DFT results

[LAK on r²SCAN geometries] amorphous phase of In-Ga-Zn-O with 1:3:6 cation stoichiometry, O atom (bonded to 1 In, 1 Ga and 2 Zn; 2.59 Å from the defect) at interstitial H (charge +1; as a hydroxyl; nearest metals Zn at 2.5 Å, Zn at 2.5 Å, Zn at 2.5 Å, In at 2.6 Å and Zn at 3.1 Å) (remark: such values missed their lab check; a learned potential made the glass): quadrupole coupling C_Q of ¹⁷O = -3.21 MHz
[HSE06 on r²SCAN geometries] non-crystalline InGaZnO4, O atom (bonded to 2 Ga and 1 Zn; 2.85 Å from the defect) at an O vacancy holding two H (charge 0; as two H on metals; the missing O was bonded to 1 Ga and 2 Zn; nearest metals Zn at 1.5 Å, Zn at 2.7 Å, Zn at 2.8 Å, Zn at 3.5 Å and Ga at 3.5 Å) (remark: such values missed their lab check; a learned potential made the glass; the structure isn't a minimum in HSE06; includes a lasting rearrangement of the glass): quadrupole coupling C_Q of ¹⁷O = 5.46 MHz
[HSE06 on r²SCAN geometries] amorphous phase of In-Ga-Zn-O with 1:1:2 cation stoichiometry, O atom (bonded to 1 In, 1 Ga and 2 Zn; 3.04 Å from the defect) at an O vacancy (charge +2; the missing O was bonded to 1 In and 2 Ga; nearest metals In at 2.2 Å, Ga at 3.0 Å, Ga at 3.0 Å, Zn at 3.1 Å and Ga at 3.4 Å) (remark: such values missed their lab check; a learned potential made the glass): quadrupole coupling C_Q of ¹⁷O = 3.62 MHz
[LAK on r²SCAN geometries] amorphous In-Ga-Zn oxide (In:Ga:Zn = 5:1:6), O atom (bonded to 2 In, 1 Ga and 1 Zn at 1.89 to 2.33 Å), defect-free, quenched sample 3 (remark: such values missed their lab check; a learned potential made the glass): quadrupole coupling C_Q of ¹⁷O = 2.39 MHz
[HSE06 on r²SCAN geometries] amorphous phase of In-Ga-Zn-O with 2:1:1 cation stoichiometry, O atom (bonded to 2 Ga and 1 Zn at 1.86 to 1.95 Å), defect-free, melt-quenched sample 4 (remark: such values missed their lab check; a learned potential made the glass): quadrupole coupling C_Q of ¹⁷O = 4.58 MHz
[HSE06 on r²SCAN geometries] indium zinc oxide (amorphous, 1 In per 1 Zn), O atom (bonded to 2 In and 2 Zn at 1.97 to 2.25 Å), defect-free, melt-quenched sample 1 (remark: such values missed their lab check; a learned potential made the glass): quadrupole coupling C_Q of ¹⁷O = 0.74 MHz
[HSE06 on r²SCAN geometries] amorphous phase of In-Ga-Zn-O with 1:1:4 cation stoichiometry, O atom (bonded to 1 In, 1 Ga and 1 Zn; to 1 In, 1 Ga and 2 Zn without the defect; 2.10 Å from the defect) at an O vacancy holding one H (charge -1; as H on metal; the missing O was bonded to 1 In, 1 Ga and 2 Zn; nearest metals Zn at 1.6 Å, In at 1.6 Å, Zn at 2.1 Å, Zn at 2.4 Å and Ga at 2.9 Å) (remark: such values missed their lab check; a learned potential made the glass; it may ionize in a larger cell; metals trap two of the electrons, and in HSE06 such forms are almost never as stable as charge +1): quadrupole coupling C_Q of ¹⁷O = 3.63 MHz
[HSE06 on r²SCAN geometries] indium zinc oxide (amorphous, 1 In per 3 Zn), O atom (bonded to 4 Zn at 1.87 to 2.17 Å), defect-free, melt-quenched sample 3 (remark: such values missed their lab check; a learned potential made the glass): quadrupole coupling C_Q of ¹⁷O = 1.88 MHz
[LAK on r²SCAN geometries] amorphous In-Ga-Zn oxide (In:Ga:Zn = 4:1:1), O atom (bonded to 2 In and 2 Zn; 3.26 Å from the defect) at an O vacancy (charge +2; the missing O was bonded to 3 In and 1 Ga; nearest metals Ga at 1.6 Å, In at 2.1 Å, In at 2.5 Å, In at 2.8 Å and In at 3.3 Å) (remark: such values missed their lab check; a learned potential made the glass): quadrupole coupling C_Q of ¹⁷O = -2.07 MHz
[r2SCAN] non-crystalline In2O3, O atom (bonded to 4 In; 3.71 Å from the defect) at interstitial H (charge +1; as a hydroxyl; nearest metals In at 2.7 Å, In at 2.8 Å, In at 3.1 Å, In at 3.2 Å and In at 3.2 Å) (remark: such values missed their lab check; a learned potential made the glass; includes a lasting rearrangement of the glass): quadrupole coupling C_Q of ¹⁷O = -2.27 MHz, field-gradient asymmetry η = 0.32
[LAK on r²SCAN geometries] amorphous In-Ga-Zn oxide (In:Ga:Zn = 3:2:1), O atom (bonded to 2 In, 1 Ga and 1 Zn at 1.94 to 2.18 Å), defect-free, quenched sample 1 (remark: such values missed their lab check; a learned potential made the glass): quadrupole coupling C_Q of ¹⁷O = -2.55 MHz
[LAK on r²SCAN geometries] amorphous In-Zn oxide (In:Zn = 2:1), O atom (bonded to 2 In and 2 Zn; 2.48 Å from the defect) at an O vacancy holding two H (charge 0; as two H on metals; the missing O was bonded to 4 In; nearest metals In at 2.1 Å, In at 2.2 Å, In at 2.7 Å, In at 3.0 Å and In at 3.5 Å) (remark: such values missed their lab check; a learned potential made the glass; the structure isn't a minimum in HSE06): quadrupole coupling C_Q of ¹⁷O = -2.66 MHz